DFT results

Be3N2 [P63/mmc] (ion: Be, by: vacancy, directions: 1) was studied in a search for hops corrected in HSE06 (with a learned potential, which alone relaxed some or all structures), where its migration barrier for Be by vacancies along the easiest path, by HSE06 equals 1.01 eV.